Calculated properties

[PET-OMat-S (machine-learned potential)] Ti2Ni2SnSi (space group Pmn21): formation energy = -0.6 eV/atom
[LDA] GeSb2Se2Te2 (space group R-3m), (10-11) surface, 10.6 Å film: electron affinity = 4.6 eV
[PBE] TiW(100) (space group P2₁/m, no. 11), 8.2 Å thin film: work function = 3.6 eV
[PBE] Pb2HfZrO6 (space group R3m): lattice constant a = 5.906 Å, lattice constant c = 14.73 Å, density = 8.735 g/cm³, mean distance to the nearest neighbour = 2.126 Å, mean distance from Pb to its 3 nearest neighbours = 2.464 Å